compound & symmetry & theory & electric field gradient V$_{zz}$ at Mg [×10²¹ V/m²] & Mg-site field-gradient asymmetry parameter & magnitude of the Mg quadrupole coupling constant [MHz] & highest Mg NQR frequency [MHz] & electric field gradient V$_{zz}$ at Ru [×10²¹ V/m²] & Ru-site field-gradient asymmetry parameter \\
\hline
Mg6RuZn12 & R-3 & DFT-r2SCAN & -1.62 & 0.54 & 7.82 & 2.23 & -4.78 & 0.00 \\